Calculated properties

Formula  Space group  Case  Theory  Remark  Result
gas-phase dissociative ionization e⁻ + GeMe2(OMe) → GeMe2 + OCH3⁺ (rearranged) + 2 e⁻  -  -  ωB97M-V//ωB97X-D3(BJ)  not checked against measurements; a structure keeps a stray imaginary mode  thermochemical threshold at 0 K 9.74 eV
Si  -  point defect Nb_Si, charge 0, spin 1/2, about D2d symmetry, nucleus: Si with 3 Si at 2.34 to 2.35 Å and 1 Nb at 2.51 Å, 2.51 Å from the atom with the most spin, mean of 4 alike  HSE  the isotropic part lacks core polarization  ²⁹Si Fermi contact term 31.8 MHz; axial component b of the ²⁹Si hyperfine tensor (A∥ = a + 2b) 1.50 MHz
h-BN  -  point defect Nb_B  r²SCAN+rVV10 with HSE06 band edges  less sure for a partly filled d or f shell; an unsure finite-size correction; the host's gap may be too narrow  trap level Et − Ev (+2/+1) 1.54 eV; trap depth Ec − Et (+2/+1) 3.98 eV
amorphous In-Ga-Zn oxide (In:Ga:Zn = 1:4:1)  -  O atom (bonded to 2 Ga and 1 Zn at 1.82 to 1.98 Å), defect-free, quenched sample 2  LAK on r²SCAN geometries  such values missed their lab check; a learned potential made the glass; the sign means little, as η is near 1  oxygen-17 quadrupolar coupling C_Q 3.70 MHz
amorphous InGaZnO4 of low density (4.75 g/cm³)  -  O atom (bonded to 2 Ga and 1 Zn; 3.52 Å from the defect) at an O vacancy (charge +2; the missing O was bonded to 1 In, 1 Ga and 1 Zn; nearest metals In at 2.4 Å, Zn at 2.5 Å, Ga at 3.0 Å, Ga at 3.4 Å and Zn at 3.8 Å)  HSE06 on r²SCAN geometries  such values missed their lab check; a learned potential made the glass; includes a lasting rearrangement of the glass  oxygen-17 quadrupolar coupling C_Q 6.06 MHz
amorphous Si3N4 with 4.3 NH2 and 4.3 NH per nm²  -  MoO2Cl2 adsorbed on a full inhibitor layer of HCOOH (bound by HCOOH + NH2* → CHO2* + NH3; 4.3 per nm²), less one molecule per cell,, 1.16 nm² cell  transition-state theory on r²SCAN+rVV10  not checked against measurements; one patch of a glass that a learned potential made; the slab has a lower form; with estimated vibrations  activation energy of non-dissociative desorption at 400 °C (Arrhenius) 1.14 eV; log10 A (s⁻¹), molecular desorption, 400 °C 16.9; log10 of the rate constant for non-dissociative desorption in s⁻¹ at 250 °C 5.8; log10 of the rate constant for non-dissociative desorption in s⁻¹ at 400 °C 8.3; log10 of the rate constant for non-dissociative desorption in s⁻¹ at 550 °C 9.9
ZrO2, tetragonal, S.G. P42/nmc, 12.5% of cation sites occupied by Ce  -  εxx = εyy = -2% referred to the polar phase's (111) plane, this phase's own lowest-energy orientation, one SQS realization, Zr28Ce4O64  r²SCAN  not checked against measurements  tr(ε∞)/3 5.30
gas-phase DEA reaction RhFCl2 + e⁻ → RhCl2⁻ + F  -  -  ωB97M-V//ωB97X-D3(BJ)  not checked against measurements  thermochemical threshold at 0 K -0.65 eV
uncovered W(110) substrate  -  one impact of a neutral 15 eV Ar atom, incident along the normal, aimed at a point 0.1 Å from the middle of the widest gap between the top atoms, on a line that passes 1.57 Å from W at the top and 1.73 Å from W at the top, slab at 0 K  r²SCAN molecular dynamics  one trajectory, not a mean  maximum argon penetration past the outermost surface atom (negative if short of it) -0.78 Å; projectile–W distance of closest approach 1.90 Å; maximum E_recoil over all W atoms of the slab 2.09 eV
α-GeTe  R3m  Sn on Te's site  r²SCAN+rVV10  -  Q_Bader(Sn), q = -2 -0.03 e
gas-phase reaction of a free electron with SiH2=NH to produce the negative ion SiH2N⁻ and one H atom  -  parent molecule: silanimine  PBE0-D3(BJ)//ωB97X-D3(BJ)  not checked against measurements  thermochemical threshold at 0 K 2.89 eV
tetragonal (P42/nmc) Hf0.5Zr0.5O2:Sm with Sm at a cation-site fraction of 12.5% and compensating V_O at an O-site fraction of 3.12%  -  fully relaxed, single Hf14Zr14Sm4O62 SQS  r²SCAN  not checked against measurements; the tetragonal cell is distorted, and is tetragonal only on average; nearer to cubic than to tetragonal  tr(ε∞)/3 4.82
amorphous Al2O3 surface with an OH density of 7.2 nm⁻²  -  reaction O-H* + WCl5 → O-WCl4* + HCl at a full inhibitor layer of aniline (bound by aniline + OH* → C6H6N* + H2O; 4.5 per nm²), less one molecule per cell,, 1.11 nm² supercell  optB88-vdW//r²SCAN+rVV10  not checked against measurements; a surface atom is drawn up, over an unknown barrier; an unconfirmed saddle; one patch of a glass that a learned potential made; the slab has a lower form  ΔE‡ relative to the separated reactants 0.94 eV; ETS − EIS, with the adsorbed state as initial state (IS) 1.76 eV; TS energy on the inhibited surface relative to that on the uninhibited surface, each at its best site 2.35 eV
CH2CCC adsorbed on NiSi(111) exposing both Ni and Si atoms  -  -  RPBE//rev-vdW-DF2  the same calculation in rev-vdW-DF2 missed its lab check  formation energy (reference species: CH4(g), H2(g)) 6.37 eV
the intermediate in the aqueous cleavage of the Si-H bond of Si(OSiH3)(SiH3)(OH)-H (a cluster model of silicon with oxygen) by HF  -  3 further explicit waters, etchant at 1 mol/L, associative path; at this point: adduct  ωB97M-V/SMD//B3LYP-D4  -  Wiberg bond order (WBO) of the silicon–hydrogen bond to the leaving group 0.87; q_IAO(central Si) 1.25 e; IAO charge on the leaving H -0.20 e; WBI of the newly formed Si–F bond 0.50
amorphous SiO2 surface with an OH density of 4.1 nm⁻²  -  etch step (*O)3Si(OH) + COF2(g) → (*O)3SiF + COF(OH)(g) (COF2 replacing OH), initial first coordination shell of one Si: four O neighbors at 1.59, 1.61, 1.64, 1.65 Å, in-plane cell area 1.45 nm²  transition-state theory on RPBE//r²SCAN+rVV10  r2SCAN+rVV10 missed its lab check on barriers; one patch of a glass that a learned potential made; one site of one small amorphous model; the surface is metastable, as it has a lower form  log10 of the reaction rate per free site (s⁻¹) from the gas at 1 Torr and 25 °C -27.7; log10 of the reaction rate per free site (s⁻¹) from the gas at 1 Torr and 250 °C -15.8; log10 of the reaction rate per free site (s⁻¹) from the gas at 1 Torr and 600 °C -9.3
bare (110) face of molybdenum  -  reaction MoCl5 → MoCl4* + Cl* at a full inhibitor layer of HCOOH (bound by HCOOH → CHO2* + ½ H2; 7.2 per nm²), 1.54 nm² supercell  rev-vdW-DF2//r²SCAN+rVV10  not checked against measurements; the adsorbed precursor is ionized, so this holds only at about one per cell; the inhibitors move aside, over an unknown barrier  ETS − EIS, with the adsorbed state as initial state (IS) 2.22 eV
P21/c ZrO2 with 6.25% of the cations replaced by Be, charge-balanced by O vacancies at 3.12% site concentration  -  fully relaxed, single Zr30Be2O62 SQS  GGA-PBEsol  not checked against measurements  calculated bandgap (counting any defect levels) 3.67 eV
Ga-Zn-O in the amorphous phase (Ga:Zn at. ratio 1:1)  -  Ga atom (neighbours O at 1.84, 1.84, 1.85 and 1.91 Å; nearest metal Ga at 3.12 Å; 4.7 Å from the defect) at an O vacancy (charge +1; the missing O was bonded to 2 Ga and 1 Zn; nearest metals Ga at 1.6 Å, Zn at 2.6 Å, Ga at 2.7 Å, Ga at 3.1 Å and Zn at 3.2 Å)  HSE06 on r²SCAN geometries  not checked against measurements; a learned potential made the glass; this method's Ga and In couplings were 30 to 70% too small in two measured radicals; the isotropic part lacks core polarization; this form is never the stable one in HSE06  A_iso(⁶⁹Ga) 26.9 MHz; principal value of A(⁶⁹Ga) with the smallest magnitude 25.3 MHz; intermediate-magnitude ⁶⁹Ga A-tensor principal component 26.0 MHz; largest-magnitude ⁶⁹Ga A-tensor principal component 29.5 MHz
ReTaSi  Ima2  r2SCAN cell and atomic positions, with b > a > c  HSE06 + Boltzmann transport with a constant mean free path  the same calculation in r2SCAN missed its lab check  normal Hall coefficient at 295 K (low field along a, negative for n-type conduction) 3.52 ×10⁻¹⁰ m³/C; low-field Hall coefficient R0 for H ∥ b at T = 295 K -11.8 ×10⁻¹⁰ m³/C; ordinary weak-field Hall coefficient at 295 K with the field along the c axis (negative for electron-like carriers) 1.88 ×10⁻¹⁰ m³/C; direction-averaged initial slope dρ_H/dB of the ordinary Hall resistivity at 295 K (negative if electron-like) -2.13 ×10⁻¹⁰ m³/C
AlH2(CH3)* dissociation to AlH(CH3)* + H* on the Al3Sc(111) surface exposing both Al and Sc  -  -  harmonic transition-state theory on optB88-vdW//rev-vdW-DF2  the same calculation in rev-vdW-DF2 missed its lab check on barriers  base-10 logarithm of the forward reaction rate constant in s⁻¹ at 200 °C 13.0; base-10 logarithm of the forward reaction rate constant in s⁻¹ at 300 °C 13.0; base-10 logarithm of the forward reaction rate constant in s⁻¹ at 400 °C 13.0; common logarithm of the rate constant of the back reaction in s⁻¹ per site, at 300 °C and unit coverages 10.0; base-10 logarithm of the reactive sticking coefficient at 300 °C 0.0
a-SiCN:H with 39 at.% H (modeled as Si36N22C28H54)  -  reaction Si-C + HBr → Si-Br + H-C of one molecule with one Si-C bond, at one 1.92 Å bond picked for a low transition state, with the attacked Si bonded to 2 N and 2 C, and the leaving C to 1 H and 3 Si at angles of 93°, 102° and 146° to the bond, before the molecule comes  r²SCAN+rVV10  the glass is a bond-switching model  Bader charge on the attacked Si atom 2.87 e; Bader effective charge of the departing C atom -2.11 e
CuClBr → CuCl + Br (gas phase)  -  -  r²SCAN-D4//ωB97X-D3(BJ)  not checked against measurements; the double hybrid and the other functionals disagree  bond cleavage energy at 0 K 2.79 eV
TiOCl3(OH)²⁻ (aq)  -  square pyramidal, singlet  B3LYP-D4/C-PCM with 12 explicit outer waters  -  ⟨d(Ti–Cl)⟩ 2.477 Å; mean bond length ⟨Ti–O_oxo⟩ 1.647 Å; mean Ti–O(hydroxo) distance 1.873 Å; number of solute–H···OH₂ hydrogen bonds to the outer waters 1; H-bond count with outer waters (solute as acceptor) 9
gas-phase reaction Mg(tBu)Cl → MgCl + tBu  -  -  PBE0-D3(BJ)  -  Mg-C bond length to the leaving ligand in the reactant 2.111 Å; total Mayer-Wiberg bond order to the leaving ligand 0.53; k_rel (relaxed force constant) of the bond undergoing dissociation 142 N/m; Σq_Bader over the atoms of the leaving ligand, reactant state -0.70 e; De (frozen fragment geometries) 228 kJ mol⁻¹
the reaction CH3N(CH)CH2CN(CH3)CH3* → CH3N(C)CH2CN(CH3)CH3* + H* on Ni(111)  -  -  harmonic transition-state theory on optB88-vdW//rev-vdW-DF2  the same calculation in rev-vdW-DF2 missed its lab check on barriers  base-10 logarithm of the forward reaction rate constant in s⁻¹ at 200 °C 11.0; base-10 logarithm of the forward reaction rate constant in s⁻¹ at 300 °C 11.5; base-10 logarithm of the forward reaction rate constant in s⁻¹ at 400 °C 11.9; common logarithm of the rate constant of the back reaction in s⁻¹ per site, at 300 °C and unit coverages 6.2
the gas-phase dissociative ionization e⁻ + Ta(SH)4 → Ta(SH)3⁺ + SH + 2 e⁻  -  -  r²SCAN-D4//ωB97X-D3(BJ)  not checked against measurements  thermochemical threshold at 0 K 10.70 eV
(001) SnF4  -  reaction Sn* + 4 F* + Al(CH3)3(g) → Sn vacancy + SnF3(CH3)(g) + AlF(CH3)2(g) at a top Sn atom (originally bonded to 6 F), 1.65 nm² surface cell  rev-vdW-DF2//r²SCAN+rVV10  r2SCAN+rVV10 missed its lab check on which materials etch  overall reaction energy per atom removed 1.39 eV
Al0.67Sc0.33N with 12.5% cation-site Lu doping in the layered-hexagonal (h-BN-type) phase, layers held planar  -  fully relaxed, single Al26Sc16Lu6N48 SQS  HSE06 on r²SCAN+rVV10 geometries  not checked against measurements  relative energy (wurtzite phase = 0) 72.7 meV per formula unit
perovskite CaTiO3 with 1 Mg for Ca in 8 formula units  -  stress-free, space group Pm, pseudocubic axes a ≤ b ≤ c, single domain at 0 K and fixed strain  DFT-LDA  the same calculation in r2SCAN+rVV10 missed its lab check; the cell is polar, so this may be a frozen ferroelectric's response; r2SCAN+rVV10 overestimates undoped CaTiO3's permittivity  average static dielectric constant 135; static κ along the a axis 136; static permittivity εb 153; εc(0) 115
B/P co-doped amorphous silica (3 B and 2 P per 14 Si, Si28B6P4O75 supercell)  -  one CO2 molecule  r²SCAN on r²SCAN+rVV10 geometries  not checked against measurements; the glass is a bond-switching model  solution energy at the most stable site (relative to the free gas, negative if bound, median of 5 cells) -0.15 eV
Pca2_1 Hf0.5Zr0.5O2 (001) slab in vacuum (12 cation layers)  -  polar c axis, layer-by-layer Hf/Zr ordering, OH⁻ and H⁺ adsorbed on the positive and negative faces respectively, each at 1 per 26 Å²  r²SCAN+rVV10  not checked against measurements  ECN of cation layer 1 from the P+ surface 5.5; ECN of cation layer 2 from the P+ surface 6.8; ECN of cation layer 3 from the P+ surface 6.8; ECN of cation layer 4 from the P+ surface 6.8; ECN of cation layer 5 from the P+ surface 6.8; ECN of cation layer 6 from the P+ surface 6.8